First-principles data

Formula; Method; Remark; Activation barrier with respect to the separately adsorbed reactants [eV]
CHCHCHCHCHO* + O* -> CHCHCCHCHO* + OH* on Ru (0001); r2SCAN+rVV10//rev-vdW-DF2; the same calculation in rev-vdW-DF2 missed its lab check; 1.58
CH3C(CH2)O* + O* -> CH3C(CH)O* + OH* on Mo (110); RPBE//rev-vdW-DF2; -; 1.43